Simulation summary

crystal & symmetry & case & theory & remark & result \\
\hline
(010) CdGa4Bi4S surface & R3m, No. 160 & 4.4 Å film & hybrid DFT (HSE06) & - & ionization potential 4.87 eV \\
(11-20) RbMnVCl6 surface & P312, No. 149 & 6.3 Å film & DFT (r2SCAN) & - & mean distance to the nearest neighbour 2.397 Å; distance between the film's outermost nuclei 6.194 Å; shortest distance between two atoms 2.208 Å \\
Zr2TiS4Se2 & Cm, No. 8 & 2D sheet, 2 layers & DFT (LDA) & doubtful & ionization potential 6.00 eV \\
Zr3Fe & P4/mmm, No. 123 & - & DFT (LDA) & - & theoretical band gap 0.00 eV \\